Computed values

Crystal  Symmetry  Theory  Result  measured
HgWO4  P2_1/c, #14  r²SCAN+rVV10  density 9.09 g cm⁻³; cohesive energy Ec 5.16 eV atom⁻¹  HgWO4 (monoclinic, C2/c): density = 9.212 g/cm³
Ba8CaAl12GeO24  Pm-3m, #221  r2SCAN  density 3.54 g cm⁻³; cohesive energy Ec 5.95 eV atom⁻¹  -
CsZr2I5  P-1, #2  r²SCAN+rVV10  density 5.18 g cm⁻³; energy relative to competing phases 44 meV per atom; cohesive energy Ec 3.69 eV atom⁻¹  -
half-Heusler HfIrAs  F-43m, #216  r2SCAN  density 13.05 g cm⁻³; energy relative to competing phases -50 meV per atom; cohesive energy Ec 6.45 eV atom⁻¹; DOS(EF) 0.01 per eV per atom  -
EuTa7O19  P-6c2, #188  r2SCAN  density 8.56 g cm⁻³; energy relative to competing phases -14 meV per atom; cohesive energy Ec 7.29 eV atom⁻¹  -
Cs2Sc3O2N2  P2_1/m, #11  r²SCAN+rVV10  density 2.97 g cm⁻³; cohesive energy Ec 5.57 eV atom⁻¹; DOS(EF) 0.20 per eV per atom  -
Ti13Pt19N6  Pm-3m, #221  r2SCAN  density 14.22 g cm⁻³; energy relative to competing phases 199 meV per atom; cohesive energy Ec 6.25 eV atom⁻¹; DOS(EF) 0.67 per eV per atom  -
RhIrPt  P-3m1, #164  r2SCAN  density 18.83 g cm⁻³; energy relative to competing phases 10 meV per atom; cohesive energy Ec 6.11 eV atom⁻¹; DOS(EF) 1.19 per eV per atom  -
Mn2Ni5Al  P4/mmm  r2SCAN  density 7.70 g cm⁻³; energy relative to competing phases 30 meV per atom; cohesive energy Ec 4.49 eV atom⁻¹; DOS(EF) 0.45 per eV per atom  -
Zr5Ta4C5N4  I4/mmm, #139  r2SCAN  density 10.12 g cm⁻³; energy relative to competing phases 53 meV per atom; cohesive energy Ec 7.77 eV atom⁻¹; DOS(EF) 0.26 per eV per atom  -
BiCuO2  P2_1/m, #11  r²SCAN+U  density 7.80 g cm⁻³  -
Cu2S  Cmcm, #63  r2SCAN  density 5.44 g cm⁻³; energy relative to competing phases 19 meV per atom; cohesive energy Ec 3.78 eV atom⁻¹  Cu2S (chalcocite, P21/c): density = 5.6 g/cm³ (293 K); Cu2S (phase not stated): cohesive energy = 3.55 eV per atom (heats of formation)
KY4Ge5  Pmma  r2SCAN  density 4.71 g cm⁻³; energy relative to competing phases 36 meV per atom; cohesive energy Ec 4.48 eV atom⁻¹; DOS(EF) 0.52 per eV per atom  -
Li5MgNbN4  Pmmn, #59  r2SCAN  density 3.02 g cm⁻³; energy relative to competing phases -9 meV per atom; cohesive energy Ec 4.16 eV atom⁻¹  -
KIr2O4  R-3m, #166  r2SCAN  density 7.73 g cm⁻³; energy relative to competing phases 61 meV per atom; cohesive energy Ec 4.80 eV atom⁻¹; DOS(EF) 0.47 per eV per atom  -
Nb2SiS6  P-3m1, #164  r²SCAN+rVV10  density 3.92 g cm⁻³; energy relative to competing phases 35 meV per atom; cohesive energy Ec 5.12 eV atom⁻¹  -